Computed values

According to r2SCAN+U, Rb2NaPuOF5 (I4mm) has an atomic volume of 17.9 Å3/atom.
At the r2SCAN+U level, LaCeBr6 (P-6, #174) shows a La 5d orbital occupancy per atom of 1.6, a La 4f orbital occupancy per atom of 0.2, an occupied La 4f band center relative to the valence band maximum of -1.73 eV, a Ce 5d orbital occupancy per atom of 1.6, a Ce 4f orbital occupancy per atom of 1.2 and an occupied Ce 4f band center relative to the valence band maximum of -0.15 eV.